triclinic C8H9IN2O3 [P-1, triclinic] was studied in HSE06+D3, where its calculated direct gap Eg,dir equals 4.320 eV. Within r2SCAN meta-GGA, tetragonal LiAlS2 (lithium aluminum disulfide) [I-42d, tetragonal] is found to have a calculated direct gap Eg,dir of 4.020 eV. monoclinic CsNa2TaSe3O [Cm, monoclinic] was studied in HSE06 hybrid DFT, where its calculated direct gap Eg,dir equals 3.417 eV and its direction-averaged hole mass mh (harmonic mean) equals 1.135 m0. orthorhombic Fr8HfZrTe8 [Amm2, orthorhombic] was studied in r2SCAN50, where its calculated direct gap Eg,dir equals 5.082 eV.